At the ωB97M-V//ωB97X-D3(BJ) level, gaseous SeMe(SMe) (name: (methanethiolato)(methyl)selenium) shows a Se 4p component of the MO hosting the attached electron after geometry relaxation of the anion of 50 %, a S 3p component of the MO hosting the attached electron after geometry relaxation of the anion of 43 % and an excess-electron orbital RMS radius (optimised anion) of 2.2 Å.

At the ωB97M-V//ωB97X-D3(BJ) level, gaseous SeH(OMe) (name: hydrido(methoxo)selenium) shows a Se 4p component of the MO hosting the attached electron after geometry relaxation of the anion of 84 %, an O 2p component of the MO hosting the attached electron after geometry relaxation of the anion of 10 % and an excess-electron orbital RMS radius (optimised anion) of 1.7 Å.

According to ωB97M-V//ωB97X-D3(BJ), gaseous SeF4 (name: selenium tetrafluoride) has a Se 4p component of the MO hosting the attached electron after geometry relaxation of the anion of 56 %, a F 2p component of the MO hosting the attached electron after geometry relaxation of the anion of 38 % and an excess-electron orbital RMS radius (optimised anion) of 1.6 Å.